{"compound": "AbC AcB-stacked SnSSe on PtSe2, with SnSSe ordered Se-Sn-S from the bottom", "system": "bottom-up stacking notation, uppercase anions, strained into a commensurate 1×1 cell", "method": "r2SCAN+rVV10", "remark": "not checked against measurements", "interlayer gap Δz between the interfacial atomic planes [Å]": 3.123, "electrostatic potential difference (vacuum above minus vacuum below) [mV]": -108.7, "interlayer C-mode frequency (rigid-layer approximation) [cm^-1]": 14.3, "wavenumber of the rigid-layer breathing mode [cm^-1]": 25.0, "interlayer charge transfer (electrons moved from the lower to the upper layer) [×10¹² cm⁻²]": -5.06}
{"compound": "a bilayer of MoSiGeN4 (N-Ge-N-Mo-N-Si-N from the bottom) on WSi2N4 in AbBcBbA BaAcAaB stacking", "system": "sites lettered from the bottom, anions in capitals, strained to a common lattice", "method": "DFT-LDA", "remark": "not checked against measurements", "interlayer gap Δz between the interfacial atomic planes [Å]": 2.800, "electrostatic potential difference (vacuum above minus vacuum below) [mV]": 638.8, "interlayer C-mode frequency (rigid-layer approximation) [cm^-1]": 22.0, "wavenumber of the rigid-layer breathing mode [cm^-1]": 28.5}
{"compound": "an antiparallel bilayer of CdI2-type ZnBr2 on ZrSe2 in AbC AcB stacking", "system": "sites lettered from the bottom, anions in capitals, strained to a common lattice", "method": "r2SCAN+rVV10", "remark": "not checked against measurements", "interlayer gap Δz between the interfacial atomic planes [Å]": 3.197, "electrostatic potential difference (vacuum above minus vacuum below) [mV]": 117.8, "wavenumber of the rigid-layer breathing mode [cm^-1]": 29.9, "interlayer charge transfer (electrons moved from the lower to the upper layer) [×10¹² cm⁻²]": -2.82}
{"compound": "AbC AcB-stacked PtSSe on HfS2, with PtSSe ordered Se-Pt-S from the bottom", "system": "bottom-up stacking notation, uppercase anions, strained into a commensurate 1×1 cell", "method": "DFT-LDA", "remark": "not checked against measurements", "interlayer gap Δz between the interfacial atomic planes [Å]": 2.892, "electrostatic potential difference (vacuum above minus vacuum below) [mV]": -664.3, "interlayer C-mode frequency (rigid-layer approximation) [cm^-1]": 16.1, "wavenumber of the rigid-layer breathing mode [cm^-1]": 32.3}
{"compound": "2L GaSe in the parallel AbbA BccB structure", "system": "at 4 GPa vertical pressure, sites listed from the bottom up, capitals for anions", "method": "optB86b-vdW", "remark": "not checked against measurements; sensitive to the choice of valence shells", "interlayer gap Δz between the interfacial atomic planes [Å]": 2.755}
{"compound": "a bilayer of WSiGeN4 (N-Ge-N-W-N-Si-N from the bottom) on WSiGeN4 (N-Si-N-W-N-Ge-N from the bottom) in AbBcBbA BcCaCcB stacking", "system": "sites lettered from the bottom, anions in capitals", "method": "r2SCAN+rVV10", "remark": "not checked against measurements", "interlayer gap Δz between the interfacial atomic planes [Å]": 2.853, "electrostatic potential difference (vacuum above minus vacuum below) [mV]": 91.9, "interlayer C-mode frequency (rigid-layer approximation) [cm^-1]": 15.9, "wavenumber of the rigid-layer breathing mode [cm^-1]": 27.6, "atom-averaged electrostatic potential of the upper layer minus that of the lower layer [mV]": 90.2, "interlayer charge transfer (electrons moved from the lower to the upper layer) [×10¹² cm⁻²]": -1.62}